Calculated properties

When Mn2MoSeTe5 (Cm, no. 8) is calculated with rVV10 (remark: doubtful), the formation enthalpy is -0.10 eV atom⁻¹.
When NbCoSn (P-62m, no. 189) is calculated with DFT-r2SCAN (remark: doubtful: it includes the strain energy of another functional's geometry), the formation enthalpy is -0.01 eV atom⁻¹.
When MnAs2O6 (P-31m, no. 162) is calculated with DFT-r2SCAN (remark: doubtful), the formation enthalpy is -1.58 eV atom⁻¹.
When Ca4Cu4TeSSe4 (P-1) is calculated with DFT-r2SCAN, the formation enthalpy is -1.26 eV atom⁻¹.